First-principles data

Compound, Space group, Method, Average volume per atom [Å3/atom]
Ge₂Te₃, P1̄, r2SCAN+rVV10, 34.7